Calculated properties

* V4Au2CN (P-3m1): r²SCAN volume-normalised absorption cross-section of a small spherical particle in water over 400–700 nm 14 μm²/μm³, volume-normalised absorption cross-section of a small spherical particle in water over 700–1350 nm 3.9 μm²/μm³
* Zr2InSb3 (P-4m2): r²SCAN volume-normalised absorption cross-section of a small spherical particle in water over 400–700 nm 8.4 μm²/μm³, volume-normalised absorption cross-section of a small spherical particle in water over 700–1350 nm 5.9 μm²/μm³
* La2IrZn3Ga4 (P-4m2): r²SCAN volume-normalised absorption cross-section of a small spherical particle in water over 400–700 nm 17 μm²/μm³, volume-normalised absorption cross-section of a small spherical particle in water over 700–1350 nm 5.3 μm²/μm³
* SrMg2ZnSn (I4mm): r²SCAN volume-normalised absorption cross-section of a small spherical particle in water over 400–700 nm 18 μm²/μm³, volume-normalised absorption cross-section of a small spherical particle in water over 700–1350 nm 5.5 μm²/μm³
* RaHfAs2 (R-3m): r²SCAN+rVV10 volume-normalised absorption cross-section of a small spherical particle in water over 400–700 nm 15 μm²/μm³, volume-normalised absorption cross-section of a small spherical particle in water over 700–1350 nm 5.1 μm²/μm³
* TaZn8 (I4/mmm): r²SCAN volume-normalised absorption cross-section of a small spherical particle in water over 400–700 nm 9.0 μm²/μm³, volume-normalised absorption cross-section of a small spherical particle in water over 700–1350 nm 4.3 μm²/μm³
* Ca2Rh5Ge4 (Fmmm): r²SCAN volume-normalised absorption cross-section of a small spherical particle in water over 400–700 nm 21 μm²/μm³, volume-normalised absorption cross-section of a small spherical particle in water over 700–1350 nm 4.9 μm²/μm³
* Sc8PSe3S4 (R-3m): r²SCAN volume-normalised absorption cross-section of a small spherical particle in water over 400–700 nm 31 μm²/μm³, volume-normalised absorption cross-section of a small spherical particle in water over 700–1350 nm 11 μm²/μm³
* NaAg2PtBr8 (P2/m): r²SCAN+rVV10 volume-normalised absorption cross-section of a small spherical particle in water over 400–700 nm 11 μm²/μm³, volume-normalised absorption cross-section of a small spherical particle in water over 700–1350 nm 4.4 μm²/μm³
* CaCuAu11 (C2/m): r²SCAN volume-normalised absorption cross-section of a small spherical particle in water over 400–700 nm 27 μm²/μm³, volume-normalised absorption cross-section of a small spherical particle in water over 700–1350 nm 3.3 μm²/μm³
* Ca4Au3In (Pmm2): r²SCAN volume-normalised absorption cross-section of a small spherical particle in water over 400–700 nm 37 μm²/μm³, volume-normalised absorption cross-section of a small spherical particle in water over 700–1350 nm 5.7 μm²/μm³
* Hf3CBi (Cmcm): r²SCAN volume-normalised absorption cross-section of a small spherical particle in water over 400–700 nm 16 μm²/μm³, volume-normalised absorption cross-section of a small spherical particle in water over 700–1350 nm 6.1 μm²/μm³